Computed values

* single Co adatom on a 1-ML pseudomorphic Pt overlayer on Ir(111): r²SCAN+rVV10 (remark: the added element's arrangement is assumed) distance to the nearest Pt atom (at the easiest hop's saddle) 2.41 Å, height above the clean surface's outermost atom (at the easiest hop's saddle) 1.95 Å, Bader charge (at the easiest hop's saddle) 0.58 e, magnitude of its Hirshfeld spin moment (at the easiest hop's saddle) 2.41 μB
* isolated Ni adatom on Pt(111) under 1.5% biaxial compressive strain: r²SCAN+rVV10 distance to the nearest Pt atom (at the easiest hop's saddle) 2.37 Å, height above the clean surface's outermost atom (at the easiest hop's saddle) 1.84 Å, Bader charge (at the easiest hop's saddle) 0.54 e, magnitude of its Hirshfeld spin moment (at the easiest hop's saddle) 1.31 μB